Hf2TiCN2 (Imm2) was studied in SevenNet-l3i5 (machine-learned potential), where its bulk modulus equals 240 GPa.
Within GGA-PBEsol, ordered MgS0.5Se0.5 (R-3m) is found to have a lattice constant a of 3.757 Å, a lattice constant c of 18.41 Å, a density of 3.533 g/cm³, a mean distance to the nearest neighbour of 2.640 Å and a shortest distance between two atoms of 2.622 Å.
A neutral Si antisite on the Ge site (Si_Ge) (site 1 of 2) in ordered Sn0.25Ge0.5Si0.25O2 (P2) (24-atom supercell, referenced to the pure elements) was studied in LDA, where its formation energy equals -2.90 eV.
The neutral B interstitial (B_i) in ThSb2 (Cmme) (+1.5% biaxial strain in the (110) plane, 24-atom supercell) was studied in GGA-PBEsol, where its largest shift of a host atom equals 0.081 Å.
A two-dimensional (2D) nanosheet of PbBrI (P3m1) (2 ML) was studied in HSE06@PBE (remark: doubtful), where its ionization potential equals 6.84 eV.
Hf2ZrSe6 (P-3m1) was studied in HSE06@PBE, where its calculated widest gap near the Fermi level equals 0.927 eV and its calculated gap between filled and empty levels equals 0.927 eV.
A (100) slab of In2BAs3 (Imm2) (thickness t = 5.9 Å) was studied in GGA-PBEsol, where its calculated band gap equals 0.28 eV.
Within LDA, a (11-20) slab of AlBN2 (P3m1) (thickness t = 8.6 Å) is found to have a calculated band gap of 2.78 eV.
A (110) slab of thortveitite-type Mg2As2O7 (thickness t = 5.1 Å) was studied in HSE06@PBE, where its calculated band gap equals 5.32 eV.
Within HSE, the (10-10) surface of SrMg2FeH8 (P-3m1) (7.8 Å film) (remark: doubtful) is found to have an ionization potential of 5.42 eV.
Within r²SCAN, a Ge dopant on a N site (Ge_N) in calcite-type NaNO3 (Ge doping level: 25%) is found to have a net spin moment of the cell of 1 μB and a largest spin moment on one atom of 0.301 μB.
Within PET-OMAD-S (machine-learned potential), a (010) slab of PdSeS (Pca21) (thickness t = 5.7 Å) is found to have a surface energy of 0.87 J/m2.
Within optB88-vdW, a B dopant on a C site (B_C) (site 6 of 8) in HfSiC2 (P1) (sublattice concentration 1/16) (remark: doubtful: the moment doesn't fit the electron count, so bands are partly filled on this k-mesh) is found to have a net spin moment of the cell of 0.874 μB and a largest spin moment on one atom of 0.187 μB.
Within PBEsol+U, a (010) slab of Cd2SnO4 (thickness of about 10 Å, with substitution of the outermost Cd by Zn) is found to have a calculated band gap of 1.11 eV.
In2Ga3AlAsP5 (Cm) was studied in GGA-PBEsol, where its volume equals 22.2 Å³/atom.
Within GGA-PBEsol, a (100) slab of PdNiGe2 (Pmn21) (thickness t = 3.6 Å) is found to have a work function of 4.86 eV.